Task: estimate the r2SCAN result for L12 TaIr3 [Pm-3m].
Answer: ΔEf -0.75 eV per atom

Q: What does PET-MAD-S 1.6 (machine-learned potential) give for AlB3P4 [Imm2, no. 44] (remark: doubtful: it includes the strain energy of another functional's geometry)?
A: The ΔEf is 0.16 eV per atom.

Q: What does PET-OMat-S (machine-learned potential) give for VCr5Co4 [P4/mmm]?
A: The ΔEf is 0.12 eV per atom.

Task: estimate the PET-OMat-S (machine-learned potential) result for Y2CN [R-3m, no. 166].
Answer: ΔEf -0.88 eV per atom

Q: What does AM05 give for PbSi6C4Ge3 [R3m, no. 160]?
A: The ΔEf is 0.18 eV per atom.

Q: What does LDA give for cubic spinel CuCr2O4 (remark: doubtful: it includes the strain energy of another functional's geometry)?
A: The ΔEf is -1.92 eV per atom.
Experiment gives CuCr2O4 (I41/amd) a formation enthalpy of -1293 kJ/mol (298 K).

Task: estimate the r2SCAN result for CaAl2HfO6 [I-42m, no. 121].
Answer: ΔEf -3.39 eV per atom

Q: What does r2SCAN give for SnHfSiO6 [P2, no. 3] (remark: doubtful: it includes the strain energy of another functional's geometry)?
A: The ΔEf is -2.66 eV per atom.

Q: What does r2SCAN give for AgSnF6 [P-1, no. 2] (remark: doubtful: it includes the strain energy of another functional's geometry)?
A: The ΔEf is -2.12 eV per atom.

Task: estimate the PBE+D3 result for Ag2Na2Cl3Br [Pmm2, no. 25] (remark: doubtful: it includes the strain energy of another functional's geometry).
Answer: ΔEf -1.19 eV per atom

Task: estimate the LDA result for Pb4SSeTe2 [Fmmm, no. 69].
Answer: ΔEf -0.44 eV per atom

Task: estimate the r2SCAN result for Ba3HfSn2O9 [P4/mmm].
Answer: ΔEf -2.92 eV per atom

Task: estimate the rev-vdW-DF2 result for HfMo2Se6 [P-3m1, no. 164].
Answer: ΔEf -0.68 eV per atom

Q: What does TPSS give for ζ′-Au5Sn (remark: doubtful: it includes the strain energy of another functional's geometry)?
A: The ΔEf is -0.07 eV per atom.
In experiments on it, the formation enthalpy is -34.8 kJ/mol (ζ′, hcp).

Q: What does PBE give for PbSrTi2O6 [Pmm2]?
A: The ΔEf is -2.73 eV per atom.

Task: estimate the PBE+U result for RbK2FeO3 [C2/m].
Answer: ΔEf -1.63 eV per atom